Computed values

We ran rev-vdW-DF2 on atomic Si on the Al-terminated γ-TiAl(110) surface (indices of the four-atom cell, 1.5 Si atoms/nm², most stable site) (remark: metastable, as a structure with a displaced host atom lies lower) and found that its maximum displacement of the host atoms is 0.19 Å and its elastic strain energy stored in the host lattice is 0.20 eV.
We ran PBEsol on a Mn(i) center in 3C-CSi (net charge +1 e) and found that its d(Mn–Si) for the 4 closest Si atoms is 2.08 Å, its Mn–Si bond-stretching stiffness for each of the 4 Si atoms closest to Mn is 15.6 eV/Å², its d(Mn–C) for the 6 closest C atoms is 2.17 Å and its Mn–C bond-stretching stiffness for each of the 6 C atoms closest to Mn is 5.4 eV/Å².
We ran HSE06 on interstitial H near the interface of HfO2/SiO2 on Si0.75Ge0.25(001) strained to Si (1.4 Å into the amorphous SiO2 from interface 1, the upper (001) face of Si0.75Ge0.25 against SiO2, bonded to 2 Si at charge +1, bonded to 1 Si at charge -1, Fermi level at the VBM of Si0.75Ge0.25, against H2 molecules) (remark: one site in one model; its depth differs with its charge; not checked against measurements) and found that its formation energy (q = +1) is 0.76 eV.
We ran PW6B95-D3(BJ)//ωB97X-D3(BJ) on the product complex of the gas-phase silylation Hf(N(CH3)2)3Cp + SiH4 → Hf(N(CH3)2)2(SiH3)Cp + HN(CH3)2 (spin-zero state) (remark: not checked against measurements) and found that its ΔH_298 with respect to the isolated reactants is 30.9 kJ mol⁻¹.
We ran rev-vdW-DF2 on the reaction NiCpN* → Ni(Cp)* + N* on Al-terminated NiAl(100) and found that its Ni–N distance in the transition state, breaking bond is 2.13 Å, its ν_imag of the transition state (magnitude, slab frozen) is 48 1/cm, its transition-state net Bader charge of the adsorbate is -4.38 e and its ZPVE correction to the forward barrier height is -0.03 eV.
We ran r2SCAN on r2SCAN+rVV10 geometries on a surface Zr atom (bonded to 6 O, and to I of the adsorbate; 1.5 Å below the adsorbate-free surface's top heavy atom) beside intact adsorbed SiH2I2 on hydroxylated monoclinic ZrO2(-111), with 4.5 bridging OH per nm² (coverage 0.75 per nm²) (remark: at best metastable, as a reacted form is lower; a bond of the surface opens) and found that its ground-state q_Bader(Zr) is 2.62 e and its Bader charge on Zr in the core-hole state, including the charge of the hole is 2.63 e.
When aqueous complex formation ([Y(H2PO4)(H2O)7]^2+ + H2PO4^- = [Y(H2PO4)2(H2O)6]^+ + H2O) (ligand, in any protonation state: phosphate) is calculated with PBE0-D3(BJ)/SMD//B3LYP-D4 with 12 explicit outer waters (remark: the same calculation in ωB97M-V/SMD missed its lab check; the method's mean absolute error on like measurements is 3.3 log units), the lg K for complex formation at 25 °C is 2.2.
We ran rev-vdW-DF2 on Cp adsorbed on Si-terminated PtSi(011) (axes b < a < c) precovered with 15.8 Si per nm² (periodic surface cell of 1.58 square nanometres) (remark: the search may have missed a lower arrangement of the layer) and found that its net QTAIM charge on the adsorbate is -1.76 e, its ΔΦ (after minus before adsorption) is -0.38 eV and its top harmonic vibrational frequency of the adsorbed species is 3105 1/cm.
We ran binary-encounter-Bethe (BEB) theory on Hartree-Fock orbitals with an ωB97M-V threshold on gaseous GaF(OH)2 (name: fluorodihydroxogallium) (remark: this method missed its lab check) and found that its maximum total electron-impact ionization cross section is 6.84 Å².
We ran RPBE on CZr (Fm-3m, No. 225) (under [100] uniaxial tensile stress) and found that its true stress σ at a tensile strain of 1% is 3.76 GPa, its true stress σ at a tensile strain of 2.5% is 8.69 GPa, its true stress σ at a tensile strain of 5% is 15.2 GPa and its true stress σ at a tensile strain of 7.5% is 19.9 GPa.
We ran LAK on r2SCAN+rVV10 geometries on 2H-MoTe2 (P63/mmc) substitutionally doped with iodine to 5.4×10²⁰ cm⁻³ (2.08% of the tellurium sites) (layered crystal in bulk form, neutral dopant superlattice, r2SCAN+rVV10 cell parameters of the undoped host, SOC excluded) (remark: the same calculation in HSE06 missed its lab check) and found that its calculated bandgap shift upon doping, measured between the host-like band edges is -0.022 eV.
We ran ωB97M-V//r2SCAN+rVV10 on the ligand transfer F* + SiCl3(CH3) → Cl* + SiFCl2(CH3), which hands Cl to a top In atom (originally bonded to 6 F) on InF3(01-12) (1.17 nm² cell) (remark: not checked against measurements) and found that its adsorption energy before reaction (negative if bound) is -0.55 eV, its reaction energy ΔE = E(separated products) − E(separated reactants) is -0.84 eV, its energy of the adsorbed products relative to the separated reactants, before desorption is -1.18 eV and its product desorption energy is 0.34 eV.
When the ligand transfer F* + PCl3 → Cl* + PFCl2, which hands Cl to a top Zn atom (originally bonded to 4 F and 1 O) on fluorinated hexagonal wurtzite (P6_3mc) ZnO(10-10) with 11.9 F/nm² (in-plane supercell area: 1.34 nm2) is calculated with transition-state theory on ωB97M-V//r2SCAN+rVV10 (remark: r2SCAN+rVV10 missed its lab check on barriers; a higher saddle may lie on the way; the barrier may be largely the molecule's release from another site; the surface is metastable, as it has a lower form), the log10 of the reaction rate per free site (s⁻¹) from the gas at 1 Torr and 150 °C is -1.2, the log10 of the reaction rate per free site (s⁻¹) from the gas at 1 Torr and 250 °C is -0.9, the log10 of the reaction rate per free site (s⁻¹) from the gas at 1 Torr and 350 °C is -0.6, the log10 of the first-order rate constant in s⁻¹ for reaction of the adsorbed reactant at 150 °C is 4.4, the log10 of the first-order rate constant in s⁻¹ for reaction of the adsorbed reactant at 250 °C is 5.8 and the log10 of the first-order rate constant in s⁻¹ for reaction of the adsorbed reactant at 350 °C is 6.8.
When an In atom (neighbours O at 2.04, 2.05, 2.06 and 2.07 Å; nearest metal Zn at 3.10 Å; 4.34 Å from the defect) at an O vacancy with one H 2.7 Å away (charge 0; as H on metal; the missing O was bonded to 1 In and 3 Zn; the metals nearest to the vacant site are Zn at 1.9 Å, Zn at 2.0 Å, In at 2.2 Å, Zn at 2.2 Å and Zn at 3.1 Å) in amorphous In-Ga-Zn oxide (In:Ga:Zn = 5:1:6) is calculated with r²SCAN (remark: not checked against measurements; a learned potential made the glass; it may ionize in a larger cell; this method's Ga and In couplings were 30 to 70% too small in two measured radicals; the isotropic part lacks core polarization; this form is never the stable one in HSE06), the ¹¹⁵In Fermi contact hyperfine coupling is 285 MHz, the ¹¹⁵In hyperfine coupling tensor principal component (smallest in magnitude) is 281 MHz, the ¹¹⁵In HFCC (intermediate-magnitude principal component) is 282 MHz and the largest-magnitude principal value of the ¹¹⁵In hyperfine tensor is 291 MHz.
When an O2Ti(110) slab (I4_1/amd, No. 141) (anatase structure, 16.0 Å slab, relaxed in the 1×1 cell, cut between atomic planes 1.34 Å apart, with Ti and O outermost on both sides) is calculated with r²SCAN (remark: may depend on the slab's thickness; the clean faces are a reconstruction, which may need heat to form; may be a surface state), the binding energy of the highest occupied state relative to the vacuum level is 7.86 eV.
When the reaction Ti(CH3)2Cp2(g) + 1/2 Si2H6(g) → TiSi(s) + 16/7 CpH(g) + 3/2 H2(g) + 4/7 CH4(g) is calculated with ωB97M-V with measured sublimation enthalpies and rev-vdW-DF2's formation energy of the solid (remark: this method missed its lab check), the reaction enthalpy at 298 K is -0.10 eV.
We ran r²SCAN on an O atom (bonded to 2 In, 1 Ga and 1 Zn; 3.47 Å from the defect) at an O vacancy with two H 3.6 and 3.9 Å away (charge +2; as one H on metal and a hydroxyl; the missing O was bonded to 1 In and 3 Zn; the metals nearest to the vacant site are Zn at 1.7 Å, Zn at 2.2 Å, Zn at 2.2 Å, In at 2.5 Å and Zn at 3.0 Å) in non-crystalline In–Ga–Zn oxide with [In]:[Ga]:[Zn] = 2:1:3 (remark: not checked against measurements; a learned potential made the glass; without the cell's charged background, about 0.2 eV higher per unit of positive charge; with the core hole its sign may differ) and found that its initial-state O 1s core-level shift (CLS) from the mean O binding energy in the defect-free film is -0.11 eV and its initial-state O 1s core-level shift (CLS) from the same atom's binding energy in the pristine structure is -0.27 eV.
We ran rev-vdW-DF2 on a GaS/CuGaP2Se6 heterostructure (monolayer on polar monolayer) (√3×√3/1×1 supercell, twist angle 30°, polar layer strained to match, its polarization pointing toward GaS, which is on its Cu side) (remark: not checked against measurements) and found that its electrostatic potential difference (top vacuum minus bottom vacuum) is 0.239 V.
When the homogeneous gas-phase protolytic reaction between SiH2FI and HF producing SiH2F2 and HI is calculated with transition-state theory with Eckart tunneling on ωB97M-V//ωB97X-D3(BJ) (remark: this method missed its lab check on rates), the common logarithm of the limiting high-pressure reaction probability per collision at 100 °C is -15.4, the common logarithm of the limiting high-pressure reaction probability per collision at 200 °C is -13.0, the common logarithm of the limiting high-pressure reaction probability per collision at 300 °C is -11.4 and the common logarithm of the limiting high-pressure reaction probability per collision at 400 °C is -10.3.
When an O atom (bonded to 3 Ga; 3.18 Å from the defect) at interstitial H (charge -1; as H on metal; nearest metals Ga at 1.5 Å, Ga at 2.5 Å, Ga at 3.0 Å, Ga at 3.1 Å and Ga at 3.3 Å) in amorphous In-Ga oxide (In:Ga = 1:2) is calculated with HSE06 on r2SCAN geometries (remark: such values missed their lab check; a learned potential made the glass; usually not the lowest form at this charge), the ¹⁷O C_Q is 5.78 MHz.
When the (N(O)–Va(O)) defect complex in monoclinic HfO2 (first O site 4-coordinate by Hf, mean 2.20 Å, second O site 3-coordinate by Hf, mean 2.08 Å, spin-only moments 0 μB (charge +1) and 1 μB (charge 0)) is calculated with r²SCAN (remark: such energies were too low in their lab check), the photon energy of vertical emission on electron capture at charge +1, if radiative is 0.25 eV and the vertical optical transition energy for electron ionization at q = 0 is 2.47 eV.
We ran harmonic transition-state theory on RPBE//rev-vdW-DF2 on H2O2_ad → 2 OH_ad on Co(0001) (remark: only an estimate, as no saddle converged) and found that its 200 °C forward rate constant, log10(k/s⁻¹) is 12.4, its 300 °C forward rate constant, log10(k/s⁻¹) is 12.6, its 400 °C forward rate constant, log10(k/s⁻¹) is 12.8, its log₁₀(k_−1/s⁻¹), reverse step, per site with θ = 1 for each reacting adsorbate, T = 300 °C is -16.9 and its log10 of the reaction probability per incident gas molecule at 300 °C is -2.6.
When the removal of one surface atom as H2S(g) on monolayer MoS2, after adsorbing 5.7 H per nm² (1.40 nm² cell) is calculated with r2SCAN+rVV10 (remark: not checked against measurements; a rebuilt layer, which a real surface needn't reach; an upper bound; its electronic state is in doubt), the ΔE_removal at the most favorable site found, with any ligands drawn from the surface is 0.33 eV.
When N2H4 adsorbed on Rh(111) precovered with 3.0 PF3 per nm² (1.01 nm² cell) is calculated with RPBE//rev-vdW-DF2 (remark: the same calculation in rev-vdW-DF2 missed its lab check on clean surfaces), the adsorption energy E_ads (negative = bound) is -0.75 eV and the coverage-induced change in adsorption energy from the clean surface (positive if weaker) is -0.15 eV.